{"compound": "MgBeZn2Te4", "space_group": "Pm", "method": "GGA-PBEsol", "polycrystalline longitudinal elastic wave velocity vl [km s⁻¹]": 3.900, "vt (polycrystal) [km s⁻¹]": 2.072, "ΘD (elastic) [K]": 228.0}
{"compound": "TiRhP", "space_group": "F-43m", "method": "GGA-PBEsol", "polycrystalline longitudinal elastic wave velocity vl [km s⁻¹]": 6.484, "vt (polycrystal) [km s⁻¹]": 3.145, "ΘD (elastic) [K]": 423.2}
{"compound": "Pb2Sb2O4ICl", "space_group": "Amm2", "method": "GGA-PBEsol", "polycrystalline longitudinal elastic wave velocity vl [km s⁻¹]": 3.219, "vt (polycrystal) [km s⁻¹]": 1.767, "ΘD (elastic) [K]": 215.7}
{"compound": "Zn2Cd4S5Se", "space_group": "P1", "method": "GGA-PBEsol", "polycrystalline longitudinal elastic wave velocity vl [km s⁻¹]": 4.364, "vt (polycrystal) [km s⁻¹]": 2.094, "ΘD (elastic) [K]": 245.6}
{"compound": "MnRhP", "space_group": "Pnma", "method": "GGA-PBEsol", "polycrystalline longitudinal elastic wave velocity vl [km s⁻¹]": 6.206, "vt (polycrystal) [km s⁻¹]": 3.153, "ΘD (elastic) [K]": 450.8}
{"compound": "Mg6Hg4SeSTe8", "space_group": "Pm", "method": "GGA-PBEsol", "polycrystalline longitudinal elastic wave velocity vl [km s⁻¹]": 3.242, "vt (polycrystal) [km s⁻¹]": 1.545, "ΘD (elastic) [K]": 163.1}
{"compound": "InGa3Al4N6P2", "space_group": "Cm", "method": "PET-OMAD-S (machine-learned potential)", "polycrystalline longitudinal elastic wave velocity vl [km s⁻¹]": 7.323, "vt (polycrystal) [km s⁻¹]": 4.035, "ΘD (elastic) [K]": 562.7}
{"compound": "Hf3Zr2TiAg6", "space_group": "Cmm2", "method": "GGA-PBEsol", "polycrystalline longitudinal elastic wave velocity vl [km s⁻¹]": 4.407, "vt (polycrystal) [km s⁻¹]": 2.325, "ΘD (elastic) [K]": 292.0}
{"compound": "TaV2Ir3Rh3Co3", "space_group": "P-1", "method": "GGA-PBEsol", "polycrystalline longitudinal elastic wave velocity vl [km s⁻¹]": 6.132, "vt (polycrystal) [km s⁻¹]": 3.532, "ΘD (elastic) [K]": 498.1}
{"compound": "Al4SnSiSe2", "space_group": "I-4", "method": "GGA-PBEsol", "polycrystalline longitudinal elastic wave velocity vl [km s⁻¹]": 5.200, "vt (polycrystal) [km s⁻¹]": 2.824, "ΘD (elastic) [K]": 321.0}
{"compound": "Li6Ac2AsP3", "space_group": "Cm", "method": "GGA-PBEsol", "polycrystalline longitudinal elastic wave velocity vl [km s⁻¹]": 4.760, "vt (polycrystal) [km s⁻¹]": 2.922, "ΘD (elastic) [K]": 361.1}
{"compound": "Zr6C2N3O", "space_group": "C2/m", "method": "GGA-PBEsol", "polycrystalline longitudinal elastic wave velocity vl [km s⁻¹]": 7.950, "vt (polycrystal) [km s⁻¹]": 4.676, "ΘD (elastic) [K]": 671.4}
{"compound": "W2Sn2Te5S3", "space_group": "P1", "method": "r²SCAN+rVV10", "polycrystalline longitudinal elastic wave velocity vl [km s⁻¹]": 2.421, "vt (polycrystal) [km s⁻¹]": 1.263, "ΘD (elastic) [K]": 140.9}
{"compound": "GaBSi4P2", "space_group": "I-4", "method": "PET-OMat-S+D3(BJ) (machine-learned potential)", "polycrystalline longitudinal elastic wave velocity vl [km s⁻¹]": 7.774, "vt (polycrystal) [km s⁻¹]": 4.597, "ΘD (elastic) [K]": 587.3}
{"compound": "MgZn7SeTe7", "space_group": "Pmm2", "method": "GGA-PBEsol", "polycrystalline longitudinal elastic wave velocity vl [km s⁻¹]": 3.826, "vt (polycrystal) [km s⁻¹]": 2.031, "ΘD (elastic) [K]": 223.1}
{"compound": "Zr4Au4AlGa3", "space_group": "P-43m", "method": "GGA-PBEsol", "polycrystalline longitudinal elastic wave velocity vl [km s⁻¹]": 4.599, "vt (polycrystal) [km s⁻¹]": 2.376, "ΘD (elastic) [K]": 291.0}
{"compound": "Ti5Cu3", "space_group": "Im-3m", "method": "r²SCAN", "polycrystalline longitudinal elastic wave velocity vl [km s⁻¹]": 5.120, "vt (polycrystal) [km s⁻¹]": 1.805, "ΘD (elastic) [K]": 248.9}
{"compound": "CaYAgAl", "space_group": "F-43m", "method": "PET-OMat-S (machine-learned potential)", "polycrystalline longitudinal elastic wave velocity vl [km s⁻¹]": 4.377, "vt (polycrystal) [km s⁻¹]": 2.379, "ΘD (elastic) [K]": 270.9}
{"compound": "InAl4AsSb2P2", "space_group": "Imm2", "method": "PET-OMat-S (machine-learned potential)", "polycrystalline longitudinal elastic wave velocity vl [km s⁻¹]": 5.186, "vt (polycrystal) [km s⁻¹]": 2.948, "ΘD (elastic) [K]": 329.6}
{"compound": "rock salt zinc oxide", "experimental value": "ZnO (P63mc): longitudinal speed of sound 6.33 km/s, Debye temperature 416 K; ZnO (wurtzite, P63mc): transverse speed of sound 2.833 km/s (single crystal, 293 K, Hill average from single-crystal constants, ultrasonic pulse)", "method": "vdW-DF3-opt2", "polycrystalline longitudinal elastic wave velocity vl [km s⁻¹]": 6.292, "vt (polycrystal) [km s⁻¹]": 3.149, "ΘD (elastic) [K]": 489.9}
{"compound": "InGa3Al2P3Sb2As", "space_group": "P1", "method": "PET-OMat-S (machine-learned potential)", "polycrystalline longitudinal elastic wave velocity vl [km s⁻¹]": 4.802, "vt (polycrystal) [km s⁻¹]": 2.732, "ΘD (elastic) [K]": 309.0}
{"compound": "Ca2RuH6", "space_group": "Fm-3m", "method": "DFT-LDA", "polycrystalline longitudinal elastic wave velocity vl [km s⁻¹]": 6.001, "vt (polycrystal) [km s⁻¹]": 3.610, "ΘD (elastic) [K]": 557.3}
{"compound": "Si2GeC2", "space_group": "Cm", "method": "PET-OMat-S (machine-learned potential)", "polycrystalline longitudinal elastic wave velocity vl [km s⁻¹]": 8.811, "vt (polycrystal) [km s⁻¹]": 5.429, "ΘD (elastic) [K]": 768.4}
{"compound": "double perovskite NaBa2O6I", "method": "MACE-MPA-0 (machine-learned potential)", "polycrystalline longitudinal elastic wave velocity vl [km s⁻¹]": 4.850, "vt (polycrystal) [km s⁻¹]": 2.874, "ΘD (elastic) [K]": 382.7}